Simulation summary

According to r2SCAN meta-GGA, Ca3GaN3 [P4/mmm] has a lowest optical phonon frequency at Γ (imaginary shown as negative) of 117.8 cm^-1.